DFT results

| compound | symmetry | system | method | remark | result |
|---|---|---|---|---|---|
| InCu$_3$ | Pmmn, no. 59 | - | HSE06 | - | density of states within about 0.4 eV of the Fermi level 0.262 states/eV per atom |
| Cd$_{10}$AgCu | P4/mmm, no. 123 | superlattice with 1/1 periodicity | LDA | - | density of states within about 0.4 eV of the Fermi level 0.363 states/eV per atom |
| Pd$_2$CaGeSi | I4mm, no. 107 | - | AM05 | - | density of states within about 0.4 eV of the Fermi level 0.522 states/eV per atom |
| Cr$_2$ZrSe | Cmcm, no. 63 | - | PBEsol | not the ground state; doubtful | density of states within about 0.4 eV of the Fermi level 0.895 states/eV per atom |
| GaCo$_3$Sc$_2$Zr$_2$ | P4mm, no. 99 | superlattice with 2/2 periodicity | LDA (VWN) | - | density of states within about 0.4 eV of the Fermi level 0.764 states/eV per atom; spin polarisation near the Fermi level 2.23 %; largest spin moment on one atom 0.527 μB |
| SnZrS$_2$TeSe | Pm, no. 6 | superlattice with 1/1 periodicity | rVV10 | - | density of states within about 0.4 eV of the Fermi level 0.273 states/eV per atom |
| InCr$_4$ | I4/m, no. 87 | - | HSE06 | not the ground state; doubtful | density of states within about 0.4 eV of the Fermi level 0.426 states/eV per atom |
| NiAg | Cmmm, no. 65 | - | PBEsol+SOC | - | density of states within about 0.4 eV of the Fermi level 1.165 states/eV per atom; largest spin moment on one atom 0.386 μB; largest orbital moment on one atom, in size 0.049 μB |
| ordered Hf$_{0.5}$Ti$_{0.5}$In$_{0.5}$Al$_{0.5}$ | P4mm, no. 99 | - | MVS | - | density of states within about 0.4 eV of the Fermi level 0.704 states/eV per atom |
| Y$_3$PAs$_2$ | I4/mmm, no. 139 | - | r2SCAN | - | density of states within about 0.4 eV of the Fermi level 0.086 states/eV per atom |
| V3Mo3Si2 | R-3 | 2 + 2 superlattice | LDA | - | density of states within about 0.4 eV of the Fermi level 0.528 states/eV per atom |
| PtPdB | Pmn2$_1$, no. 31 | superlattice with 1/1 periodicity | PBEsol | - | density of states within about 0.4 eV of the Fermi level 0.272 states/eV per atom; shear modulus (Hill average) 47.42 GPa; Young's modulus (Hill average) 132.7 GPa; highest zone-centre vibration of the computed cell 609.3 cm⁻¹; Poisson's ratio (Hill average) 0.400; longitudinal speed of sound in a polycrystal 4.561 km/s |